{"formula": "CH₂CC* dissociation to CHCC* + H* at the (110) surface of molybdenum", "xc": "r²SCAN+rVV10//rev-vdW-DF2", "remark": "not checked against measurements", "reaction energy at infinite separation of the adsorbed species [eV]": -0.52}
{"formula": "ring opening of adsorbed cyclo[BBB] to adsorbed BBB on Ru(101̄5)", "xc": "RPBE//rev-vdW-DF2", "remark": "not checked against measurements", "reaction energy at infinite separation of the adsorbed species [eV]": -0.73}
{"formula": "2×1 reconstruction of the clean Si(001) surface", "case": "reaction Si3H8(g) → Si3H7* + H* (dissociative adsorption) at neighbouring atoms of two dimers in one row (bare Si and bare Si), periodic surface cell, 2.36 nm²", "xc": "rev-vdW-DF2//r²SCAN+rVV10", "remark": "not checked against measurements; other bonds change too", "reaction energy relative to the separated reactants [eV]": -3.50}
{"formula": "clean W(110) surface", "case": "reaction [C5H7O2]* + Mo(cht)(CO)3 → [C5H7O2]Mo(cht)(CO)2* + CO (Mo(cht)(CO)3 = tricarbonyl(cycloheptatriene)molybdenum) at a full inhibitor layer of acetylacetone (enol) (bound by Hacac → C5H7O2* + ½ H2; 2.7 per nm²), simulation cell cross-section 1.48 nm²", "xc": "rev-vdW-DF2//r²SCAN+rVV10", "remark": "not checked against measurements; a spectator ligand has slipped on or left its metal", "E(adsorbed products) − E(separated reactants) [eV]": 1.14}
{"formula": "migration of one CH₃CH(CH₂)CH₃ group from surface-bound Al(CH₃CH(CH₂)CH₃)3I to surface-bound TiI₃ to produce Al(CH₃CH(CH₂)CH₃)2I* and Ti(CH₃CH(CH₂)CH₃)I3* on the Al-terminated Al₃Ti(110) slab", "xc": "optB88-vdW//rev-vdW-DF2", "remark": "this method puts whole depositions too far uphill", "reaction energy at infinite separation of the adsorbed species [eV]": -0.11}
{"formula": "CH₃CH₂CH₂(ads) → CH₃CH₂CH(ads) + H(ads) on CoSi(100) with mixed Co/Si termination", "xc": "rev-vdW-DF2", "remark": "not checked against measurements", "reaction energy at infinite separation of the adsorbed species [eV]": 0.39}
{"formula": "clean C54-TiSi₂(001)", "case": "reaction [CH3O]* + Ru(tmm)(CO)3 → [CH3O]Ru(tmm)(CO)2* + CO (Ru(tmm)(CO)3 = tricarbonyl(trimethylenemethane)ruthenium) at a full inhibitor layer of trimethoxy(propyl)silane (bound by Si(nPr)(OMe)3 → SiC5H13O2* + CH3O*; 1.3 per nm²), simulation cell cross-section 1.57 nm²", "xc": "r²SCAN+rVV10", "remark": "not checked against measurements; other bonds change too; the separated products may be too high; the slab has a lower form", "net reaction energy with reactants and products at infinite separation [eV]": 1.18}
{"formula": "CH₃N(CH₂)CH₂CHN(C)CH₃(ads) → CH₃N(C)CHCH₂N(CH₂)CH₂(ads) + H(ads) on CoAl(110) with mixed Al/Co termination", "xc": "rev-vdW-DF2", "remark": "not checked against measurements", "reaction energy at infinite separation of the adsorbed species [eV]": -0.25}